Calculated properties

Within DFT (PBEsol), rhombohedral Ge₅Si₇ in R3 is found to have a formation energy of 0.03 eV/atom.
Within SevenNet-0 (machine-learned potential), TaNbWP3 in Amm2 is found to have a formation energy of -0.77 eV/atom.
HfSnSi2O8 in I-4m2 was studied in r2SCAN+rVV10 (remark: doubtful: it includes the strain energy of another functional's geometry), where its formation energy equals -3.00 eV/atom.
Within DFT-LDA, orthorhombic W₂Ti in Fmmm (remark: doubtful: it includes the strain energy of another functional's geometry) is found to have a formation energy of -0.05 eV/atom.
Within DFT (PBE), monoclinic Al₆WTi in C2/m is found to have a formation energy of -0.29 eV/atom.
monoclinic W₃Ge₂Si₄ in C2/m was studied in DFT (PBE) (remark: doubtful: it includes the strain energy of another functional's geometry), where its formation energy equals -0.17 eV/atom.
Within MACE-MPA-0 (machine-learned potential), tetragonal SnNi₂LaSi in I4mm is found to have a formation energy of -0.64 eV/atom.
orthorhombic TiHfZrSr₃O₉ in Amm2 was studied in DFT-LDA, where its formation energy equals -3.67 eV/atom.
Within DFT (PBEsol), orthorhombic MoTiP in Pmn2₁ is found to have a formation energy of -0.89 eV/atom.
trigonal ordered InAs₀.₅Sb₀.₅ in P3m1 was studied in AM05 (remark: doubtful: it includes the strain energy of another functional's geometry), where its formation energy equals -0.12 eV/atom.
Within rSCAN, zircon-type ScAsO4 in I41/amd (remark: doubtful: it includes the strain energy of another functional's geometry) is found to have a formation energy of -2.45 eV/atom.
Within DFT-LDA, orthorhombic Ga₂AlRh₃Th₃ in Amm2 (remark: doubtful: it includes the strain energy of another functional's geometry) is found to have a formation energy of -0.89 eV/atom.
MoSi2-type AlCr₂ was studied in DFT-LDA (remark: doubtful: it includes the strain energy of another functional's geometry), where its formation energy equals -0.11 eV/atom. As measured, it has a formation enthalpy of -32.7 kJ/mol (C11).
zinc-blende SnC in F-43m was studied in DFT (PBEsol), where its formation energy equals 0.74 eV/atom.
orthorhombic MoNb₃N₄ in Pmm2 was studied in DFT (PBEsol), where its formation energy equals -1.18 eV/atom.
rhombohedral FeRuCl₆ in R3 was studied in SevenNet-l3i5 (machine-learned potential) (remark: doubtful: it includes the strain energy of another functional's geometry), where its formation energy equals -0.65 eV/atom.